1. Zr3BiN (Cmcm, No. 63): revTPSS volume 19 Å³/atom
2. WReO6 (P4/mmm, No. 123), +1.5% equibiaxial strain in (001): GGA-PBE DOS within ~0.2 eV of EF 0.178 states/eV per atom, elastic strain energy 11.58 meV atom⁻¹, average of the two in-plane principal stresses (tension taken as positive) 8.909 GPa
3. HfTiNb2N4 (Pmm2), +0.75% biaxial strain in the (001) plane: PET-MAD-S 1.6 (machine-learned potential) volume 11 Å³/atom
4. HfVO4 (Pc, No. 7): GGA-PBE (remark: doubtful: it includes the strain energy of another functional's geometry) formation energy -3.0 eV atom⁻¹
5. ZrTiSi4 (F222, No. 22), -0.8% equibiaxial strain in (010): r²SCAN volume 15 Å³/atom
6. HgS (P3221, No. 154): GGA-PBE me* 0.73 m_0; vs expt.: HgS (zinc blende, F-43m): electron mass = 0.05 m_e
7. TiW (Pm-3m, No. 221), +2.4% [111] uniaxial strain: GGA-PBEsol (remark: without LO-TO splitting) maximum zone-center phonon frequency (no LO-TO splitting) 243 cm-1
8. SnSi2 (Fm-3m): GGA-PBEsol theoretical density 4.286 g/cm³, average distance from each atom to its closest neighbor 2.802 angstrom, a 6.472 angstrom, minimum pair distance r_min around Sn sites 2.802 angstrom